Simulation summary

| compound | symmetry | functional | result |
|---|---|---|---|
| orthorhombic CaYPtAu | Amm2, #38 | r²SCAN | nearest neighbours (Pt–Au) 2.88 Å; nearest neighbours (Ca–Pt) 2.96 Å; nearest neighbours (Y–Pt) 2.98 Å |
| Hf2CrNi9 | P4/mmm | r²SCAN | nearest neighbours (Cr–Ni) 2.50 Å; nearest neighbours (Ni–Ni) 2.50 Å; nearest neighbours (Hf–Ni) 2.58 Å |
| tetragonal CaPt₂ZnAl | I4̄m2, #119 | r²SCAN | nearest neighbours (Pt–Al) 2.53 Å; nearest neighbours (Pt–Zn) 2.53 Å; nearest neighbours (Ca–Pt) 3.14 Å |
| SrPd4CuSn2 | R-3m | r²SCAN | nearest neighbours (Pd–Cu) 2.51 Å; nearest neighbours (Pd–Sn) 2.65 Å; nearest neighbours (Sr–Pd) 3.27 Å |
| orthorhombic La₂Zn₃Si | Fmmm, #69 | r²SCAN | nearest neighbours (Zn–Si) 2.50 Å; nearest neighbours (La–Zn) 3.24 Å |
| rhombohedral Ca₂CdOsO₆ | R3, #146 | r²SCAN | nearest neighbours (Os–O) 1.91 Å; nearest neighbours (Cd–O) 2.20 Å; nearest neighbours (Ca–O) 2.27 Å |
| rhombohedral MnScSe₃ | R3̄, #148 | r²SCAN | nearest neighbours (Mn–Se) 2.57 Å; nearest neighbours (Sc–Se) 2.68 Å |
| orthorhombic FrCuVF₆ | Imma, #74 | r2SCAN+U | nearest neighbours (Cu–F) 1.89 Å; nearest neighbours (V–F) 1.91 Å; nearest neighbours (Fr–F) 3.15 Å |
| orthorhombic ZnMnO₃ | Pnma, #62 | r2SCAN+U | nearest neighbours (Mn–O) 1.87 Å; nearest neighbours (Zn–O) 1.88 Å |
| orthorhombic Li₅BSe₄ | Pmmn, #59 | r²SCAN | nearest neighbours (B–Se) 2.10 Å; nearest neighbours (Li–Se) 2.54 Å |
| VNi14Si | P4/mmm | r²SCAN | nearest neighbours (Ni–Si) 2.45 Å; nearest neighbours (Ni–Ni) 2.46 Å; nearest neighbours (V–Ni) 2.46 Å |
| triclinic C₆H₁₀N₂O₂ | P1̄, #2 | r2SCAN+rVV10 | nearest neighbours (H–N) 1.02 Å; nearest neighbours (C–H) 1.09 Å; nearest neighbours (C–O) 1.24 Å; nearest neighbours (C–N) 1.33 Å |
| tetragonal La₅In₄Sn | P4/mmm, #123 | r²SCAN | nearest neighbours (La–Sn) 3.36 Å; nearest neighbours (La–In) 3.42 Å |
| monoclinic TiPd₈Zn₂ | C2/m, #12 | r²SCAN | nearest neighbours (Pd–Zn) 2.59 Å; nearest neighbours (Ti–Pd) 2.64 Å |
| monoclinic Sr₆Pd₃Pt | P2₁/m, #11 | r²SCAN | nearest neighbours (Pd–Pd) 2.81 Å; nearest neighbours (Pd–Pt) 2.88 Å; nearest neighbours (Sr–Pd) 3.01 Å |
| cubic cesium germanium bromide | Pm3̄m, #221 | r2SCAN+rVV10 | nearest neighbours (Ge–Br) 2.75 Å; nearest neighbours (Cs–Br) 3.88 Å |
| Hf4VBi2 | I4/mcm | r²SCAN | nearest neighbours (Hf–V) 2.71 Å; nearest neighbours (Hf–Bi) 3.05 Å |
| orthorhombic Y₃Ag₃Ga₈ | Immm, #71 | r²SCAN | nearest neighbours (Ga–Ga) 2.49 Å; nearest neighbours (Ag–Ga) 2.63 Å; nearest neighbours (Y–Ga) 3.07 Å |
| tetragonal VPd₈ | I4/mmm, #139 | r²SCAN | nearest neighbours (Pd–Pd) 2.68 Å; nearest neighbours (V–Pd) 2.71 Å |
| Pd6CuIn3 | P21/m | r²SCAN | nearest neighbours (Pd–Cu) 2.62 Å; nearest neighbours (Pd–In) 2.64 Å |
| orthorhombic BaDy₂NiO₅ | Immm, #71 | r2SCAN+U | nearest neighbours (Ni–O) 1.88 Å; nearest neighbours (Dy–O) 2.24 Å; nearest neighbours (Ba–O) 2.88 Å |
| triclinic Si₂C₂H₃Cl₅ | P1̄, #2 | r2SCAN+rVV10 | nearest neighbours (C–H) 1.10 Å; nearest neighbours (Si–C) 1.86 Å; nearest neighbours (Si–Cl) 2.02 Å |
| tetragonal Ti₂PdPt | P4/mmm, #123 | r²SCAN | nearest neighbours (Ti–Pt) 2.77 Å; nearest neighbours (Ti–Pd) 2.79 Å |
| orthorhombic Y₂Au₄Zn₃ | Cmce, #64 | r²SCAN | nearest neighbours (Au–Zn) 2.56 Å; nearest neighbours (Y–Au) 3.05 Å |